BF6K2Na (space group Fm-3m) by r2SCAN → net spin moment 0.00 Bohr magnetons per atom
O3Pr2 (space group P-4m2) by r2SCAN → E_f -3.35 eV/atom [experiment: O3Pr2 (hexagonal, P-3m1): formation enthalpy -3.751 eV/atom (298 K)]
Bi2ThO4Te (space group P4/mmm) by r2SCAN → volumetric mass density 9.55 g/cm3, energy relative to competing phases 28 meV/atom, cohesion energy 5.16 eV/atom
Cu2PdZn (space group P4/mmm) by PBEsol → ρel-ph (T = 300 K, lowest-resistivity direction) 3.31 micro-ohm cm, ρ_max/ρ_min over crystal directions 2.18, electron-phonon resistivity at 77 K in the Ziman approximation 0.67 micro-ohm cm, temperature coefficient of resistivity (TCR) due to electron-phonon scattering at room temperature 0.36 % per K, Drude scattering time τ at room temperature 30.6 fs, DFT-PBEsol intraband plasma frequency 6.30 eV
Al(CN2)F (space group Pmmm) by HSE06 → E_f -1.28 eV/atom
CsCdP (space group P4/nmm) by a learned potential, harmonic, on a structure that the potential relaxed and DFT didn't → lowest Γ-point optical phonon frequency from a machine-learned potential (negative if imaginary) 63 cm-1, highest Γ-point phonon frequency without LO-TO splitting (machine-learning potential) 255 cm-1, lowest cell-doubling zone-boundary phonon frequency (MLIP, imaginary modes shown as negative) 24 cm-1, largest imaginary phonon frequency from a machine-learning potential (given as negative, 0 if none) 0 cm-1, highest phonon wavenumber calculated with a machine-learning force field 265 cm-1, first moment of the normalised phonon DOS from a machine-learned potential 126 cm-1
Ca2Sn5Sb (space group P4/mmm), compare: mixture by LDA against the same mixture → ΔE_LDA vs. competing-phase mixture -18 meV/atom
Ca2IrN2Ni (space group P4_2/mnm) by r²SCAN+rVV10 → net spin moment 0.00 Bohr magnetons per atom
FNaO2Te (space group Pnma) by r2SCAN → volumetric mass density 4.53 g/cm3, energy relative to competing phases 112 meV/atom, cohesion energy 3.68 eV/atom
BLaO3 (space group Pnma) by r2SCAN → r2SCAN high-frequency relative permittivity 3.58
Ba2H6NaTc (space group Fm-3m) by r2SCAN → E_f -0.51 eV/atom
As2Mg2Pb (space group P-3m1) by HSE06 → calculated band gap 0.88 eV
AuCaLiSn (space group F-43m) by r2SCAN → volumetric mass density 7.38 g/cm3, energy relative to competing phases 25 meV/atom, cohesion energy 3.25 eV/atom, N(EF) 0.10 per eV per atom
CF2KO3Y (space group Pm) by BEEF-vdW → net spin moment 0.00 Bohr magnetons per atom
Be2F8K2Sr (space group R-3m) by r²SCAN+rVV10 → net spin moment 0.00 Bohr magnetons per atom
TaReO6 (space group R3) by PBEsol → V/N 14.0 Å³ per atom